Formula & Space group & Case & Theory & Remark & Result \\
\hline
Ge(100)-(2×1), with one H on each dimer atom & - & etch step (*Ge)2(*GeH)GeBr + Br2(g) → (*Ge)2GeBr2 + *GeHBr (Br2 breaking the Ge-Ge dimer bond), 1.28 nm² cell & RPBE//r2SCAN+rVV10 & not checked against measurements & binding energy of the reactant to the surface (negative if bound) 0.03 eV; energy of the product state with respect to the non-interacting reactants -1.10 eV \\
otherwise hydrogen-terminated Si(001) 2x1 surface & - & reaction Ga(C2H5)3(g) → Ga(C2H5)2* + C2H5* (dissociative adsorption) at neighbouring atoms of two dimers in one row (bare Si and bare Si), 2.36 nm² cell & HSE06-D3(BJ)//r2SCAN+rVV10 & not checked against measurements & binding energy before reaction (negative if bound) -1.19 eV; overall reaction energy, from the separated reactants to the product -3.41 eV \\
reaction Ir(MeCp)(cod)* → Ir(cod)* + (MeCp)* on Ir(111) precovered with 7.4 O per nm² & - & 1.61 nm² cell, cod: 1,5-cyclooctadiene & r2SCAN+rVV10//rev-vdW-DF2 & the same calculation in rev-vdW-DF2 missed its lab check on clean surfaces' barriers; includes a transfer of charge that depends on the cell, and is probably overstated; DFT didn't follow the whole path & barrier height from the adsorbed reactant to the transition state 1.48 eV \\
SiO$_2$ on strained Si$_{0.75}$Ge$_{0.25}$(001) lattice-matched in plane to Si & - & Si atom (bonded to 2 Si at 2.34 to 2.36 Å and 1 Ge at 2.49 Å; 2.1 Å from the defect's centre; 7.8 Å into the Si0.75Ge0.25 from the interface) at a Si vacancy (charge -1; spin moment 1 μB; 8.9 Å into the Si0.75Ge0.25 from the interface) in a stack & HSE06 ΔSCF & atoms' shifts narrowly missed their lab check; one small model of the interface; the alloy is an ordered stand-in; the mean of any spin-split line; the frozen core made Si's shifts 12% too large in test molecules & ΔE$_B$(Si 2p) with respect to the mean E$_B$ inside the Si$_{0.75}$Ge$_{0.25}$ without the defect -0.62 eV \\
orthorhombic titanium disilicide & Fddd & vacancy-assisted Ir migration, starting from Ir on Si's site and a vacancy of Si, whose lowest pair has Ir moved to Ti's site, axes a < b < c & r²SCAN & not checked against measurements; the host rearranges differently round the pair and the lone vacancy & E$_b$(solute–vacancy), with E$_b$ > 0 for attraction 1.32 eV \\
Mg-Si co-doped wurtzite Al$_{0.67}$Sc$_{0.33}$N with 2.08% Mg and 2.08% Si on the cation sites & - & stress-free, one quasi-random Al30Sc16SiMgN48 cell & r2SCAN+rVV10 & - & average Born effective charge of Si perpendicular to the c axis 3.20 e; mean Born effective charge of silicon parallel to the c axis 3.43 e; average Born effective charge of N perpendicular to the c axis -2.75 e; mean Born effective charge of nitrogen parallel to the c axis -2.92 e \\
bare bixbyite In2O3(111) & - & reaction MoO2Cl2 → MoO2Cl* + Cl* (dissociative adsorption), 1.78 nm² cell & r2SCAN+rVV10 & the product has a lower form & ΔE$_{ZPE}$ of the product state, referenced to the separated reactants 0.02 eV \\
intact C–O bond near the interface between SiO$_2$ and 4H-SiC(1-100) & - & 0.4 Å into the amorphous SiO2 from interface 1, total charge 0, reaction: C-O + H2O → C-OH + H-O & r²SCAN & one path at one site in one model; may include a change elsewhere in the stack; the products have a lower arrangement; not checked against measurements & activation energy of the reverse reaction 1.30 eV \\
bare Cu2O(111) & - & C atom (in C2H5; bonded to 3 H and C) of reacted ZnEt2 (split into C2H5Zn (on Cu and O) and C2H5O (with O from the slab, with no bond to the surface)), coverage 0.81 per nm² & r2SCAN+rVV10 & another termination may be more stable; the surface is metastable, as it has a lower form; includes a rearrangement of the slab; other products may be lower & bond distance R(C–H) 1.09 Å; C-C bond distance 1.51 Å; height z (z = 0 at the top heavy atom of the adsorbate-free surface) 3.5 Å \\
cubic trinickel silicide & Pm-3m & Mo in solid solution, rich limits set by the pure elements or spontaneous vacancies, ignoring other compounds & optB86b-vdW on r2SCAN geometries & not checked against measurements & equilibrium E$_a$ for interstitial diffusion from the ground-state site, Ni-rich 5.92 eV; equilibrium E$_a$ for interstitial diffusion from the ground-state site, Si-rich 4.92 eV \\
cubic aluminum arsenide & F-43m & in compression along [111], other stresses relaxed & RPBE & not checked against measurements; in r2SCAN an instability sets in before the peak & ideal strength in compression (first peak of true stress vs. strain) 20.7 GPa; compressive strain (L$_0$ − L)/L$_0$ at the stress peak 22 % \\
clean (110) face of InP & - & neutral Sb atom on P's site, 1.47 nm² cell & r2SCAN+rVV10 & this method missed its lab check & surface segregation energy from the 6th atomic layer, negative if favorable -0.68 eV; segregation energy from the 6th to the 2nd atomic layer, negative if favorable -0.09 eV; segregation energy from the 6th to the 3rd atomic layer, negative if favorable -0.12 eV; E$_{seg}$, 6th → 4th layer (negative if favorable) -0.02 eV \\
ordered Hf$_{0.5}$Zr$_{0.5}$O$_2$ & Pc & N–N defect pair (NO–NO), an ordered alloy, in its lowest form at each charge & HSE & the spin is unsure; not checked against measurements & min eig(P$_{ij}$), elastic dipole tensor, q = +2, E$_F$ − E$_{VBM}$ = 0 (positive for expansion) 5.9 eV; middle of the three eigenvalues of the elastic dipole P, charge state q = +2, Fermi level pinned at the VBM, P > 0 for expansion 9.4 eV; most positive principal value of the elastic dipole tensor for charge state +2, Fermi level pinned at the VBM (positive for an expansive defect) 16.5 eV \\
ZrSiO4 & I41/amd & La on Zr's site next to N on O's site, charge 0, spin 1, about Cs symmetry, nucleus: N with 1 Si at 1.79 Å, 1 Zr at 2.29 Å and 1 La at 2.67 Å, part of the defect and with the most spin & r2SCAN on HSE06 geometries & the ground state is unsure & quadrupolar coupling constant C$_Q$ for nitrogen-14 -4.98 MHz; local spin population from Voronoi analysis 1.634 electrons \\
interstitial Si near the interface of HfO2/SiO2 on Si(001) & - & 2.6 Å into the amorphous SiO2 from interface 1, the upper (001) face of Si against SiO2, bonded to 2 O at charge +2, bonded to 1 O + 2 Si at charge -2, Fermi level at the VBM of Si, against Si & r²SCAN & one site in one model; includes a wider rearrangement of the stack; the defect moves or rebonds away from this site; not checked against measurements & defect formation energy in charge state 0 1.92 eV; defect formation energy in charge state -1 2.86 eV \\
a Ge dangling bond (backed by two Ge and one O) with B in place of the Ge near the interface of GeO2 on Ge(001) & - & 0.8 Å into the Ge from interface 1 & HSE & one site in one model; not checked against measurements & passivation reaction energy (negative if exothermic) exchanging atoms with α-rhombohedral B and Ge (Fermi level at mid-gap of Ge) -0.74 eV \\
Hf(NH$_2$)Br$_2$ on the Hf/N-terminated (100) surface of HfN & - & - & rev-vdW-DF2 & - & closest Hf(ads)–N(surf) contact 2.08 Å; shortest bond from adsorbate Hf to surface Hf 3.09 Å; closest Br(ads)–Hf(surf) contact 2.79 Å; closest N(ads)–Hf(surf) contact 2.30 Å; longest Hf-Br bond length in the adsorbate 2.75 Å; adsorbate Hf–N bond length 2.17 Å \\
one H2 molecule on free-standing graphene with a divacancy rebuilt as three pentagons and three heptagons & - & - & HSE06-D3(BJ) on r2SCAN+rVV10 geometries & r2SCAN+rVV10 missed its lab check on the few such cases measured; the molecule can also react with the sheet & physisorption energy (negative if bound) -0.059 eV \\
the gas-phase abstraction Hf(N(CH3)2)3Cp + CH3 → Hf(CH3NCH2)(N(CH3)2)2Cp + CH4 & - & - & ωB97X-D3(BJ) & - & net atomic charge of Hf in the first product by Hirshfeld partitioning 0.60 e; length of the new carbon–hydrogen bond in the second reaction product 1.10 Å; BO_Mayer(C–H) of the new bond in product 2 1.00; Hirshfeld charge of the carbon atom in the second product -0.17 e \\
NH$_3$(ad) → NH$_2$(ad) + H(ad) on Al/Co-terminated CoAl(110) precovered with AlCl at 6.6 × 10¹⁴ cm⁻² & - & 0.91 nm² cell & optB88-vdW//rev-vdW-DF2 & the same calculation in rev-vdW-DF2 missed its lab check on clean surfaces' barriers; any barrier to entering the layer is left out & TS energy vs. gas-phase reactant 0.24 eV \\
aqueous conversion of [TeO2(C6H4O2)(OH)2]²⁻ (octahedral, singlet, ligand bound by 2 phenolic O) to [TeO2(C6H5O2)(OH)3]²⁻ (octahedral, singlet, ligand bound by 1 phenolic O, protonated at phenolic O) & - & balanced by liquid water; ligand, in any protonation state: catecholate & r2SCAN-D4/SMD//B3LYP-D4 with no outer waters & not checked against measurements & standard Gibbs free energy change at 25 °C 28.0 kJ mol⁻¹ \\
diamond (Fd-3m) with Te on 1.56% of the C sites (2.8×10²¹ cm⁻³) & - & periodic array of neutral dopants, at the undoped r2SCAN lattice, site symmetry 3m, no spin-orbit coupling & HSE06 on r2SCAN geometries & not checked against measurements; another form is close in energy, and other methods may prefer it & theoretical energy gap between the highest occupied and lowest unoccupied bands of the doped cell on the k-point mesh 0.763 eV \\
bare Ta(110) surface & - & ordered monolayer of the phosphonic acid C11H23O3P (R-PO(OH)2 → RPO3H* + ½ H2, R = undec-10-enyl), 4.35 molecules per nm², 1 per cell & optB88-vdW on rev-vdW-DF2 geometries & this kind of calculation missed its lab check; such changes were mostly too negative; noisy by about 0.05 eV & Φ$_{coated}$ − Φ$_{uncoated}$ -2.19 eV \\
H$_3$PO$_4$-aided aqueous reaction of water with the SiCN model cluster Si(OH)$_3$-NHSi(CH$_3$)$_3$ that breaks the Si–N bond & - & 3 further explicit waters, etchant at 1 mol/L, associative path & PBE0-D3(BJ)/SMD//B3LYP-D4 & this method missed its lab check & complexation free energy at 25 °C (reactant complex minus separated reactants) -14.3 kJ mol⁻¹; Gibbs free energy of the first transition state (Si-O bond formation) relative to the separated reactants at 25 °C 27.8 kJ mol⁻¹; Gibbs free energy at 25 °C of adduct intermediate Int1 referenced to the infinitely separated reactants 21.2 kJ mol⁻¹; ΔG(IM2) relative to isolated reactants (adduct, T = 25 °C) 14.8 kJ mol⁻¹; relative Gibbs energy of TS3 (Si-N scission, 25 °C, separated reactants = 0) 29.5 kJ mol⁻¹; ΔG of the product complex vs. separated reactants (25 °C) -67.3 kJ mol⁻¹ \\